Simulation summary

Within PBEsol, MgZnSn₂O₆ (R3) (+2.4% biaxial (0001) strain at constant perpendicular cell length) is found to have a mean distance to the closest neighbouring atom of 2.070 Å, a shortest bond length from Zn to its first coordination sphere of 2.065 Å and a longest center-to-vertex distance in the Zn coordination polyhedron of 2.065 Å.
Within PBEsol, MoNiP2 (P-3m1) (on the lattice of CrNiP2) is found to have a mean distance to the closest neighbouring atom of 2.247 Å and an average Mo-site bond length (6 nearest neighbors) of 2.413 Å.
Mo₄S₃Te₅ (Pm) (+3% biaxial (001) strain at constant perpendicular cell length) was studied in PBE+D3(BJ), where its mean distance to the closest neighbouring atom equals 2.549 Å, its shortest bond length from Mo to its first coordination sphere equals 2.403 Å and its longest center-to-vertex distance in the Mo coordination polyhedron equals 2.746 Å.
CaRuO₂Se (P4/mmm) (constrained to the CaRuO₂S lattice) was studied in PBE, where its mean distance to the closest neighbouring atom equals 2.213 Å and its average Se-site bond length (6 nearest neighbors) equals 2.665 Å.
NbMnC (Pnc2) ([001] axis strained by +3.6%, remaining dimensions unchanged) was studied in PBEsol, where its mean distance to the closest neighbouring atom equals 2.059 Å, its shortest bond length from C to its first coordination sphere equals 2.044 Å and its longest center-to-vertex distance in the C coordination polyhedron equals 2.150 Å.
Within PBEsol, Hf₅C₂N₃ (I4/mmm) ([001] axis strained by +2.4%, remaining dimensions unchanged) is found to have a mean distance to the closest neighbouring atom of 2.267 Å, a shortest bond length from C to its first coordination sphere of 2.266 Å and a longest center-to-vertex distance in the C coordination polyhedron of 2.350 Å.
wurtzite BN ([11-20] axis strained by -2.4%, remaining dimensions unchanged) was studied in PBE, where its mean distance to the closest neighbouring atom equals 1.545 Å, its shortest bond length from N to its first coordination sphere equals 1.545 Å and its longest center-to-vertex distance in the N coordination polyhedron equals 1.581 Å.
Within PBEsol, HfSiO4 (P-4m2) (remark: doubtful) is found to have a mean distance to the closest neighbouring atom of 1.871 Å and an average Si-site bond length (4 nearest neighbors) of 1.812 Å.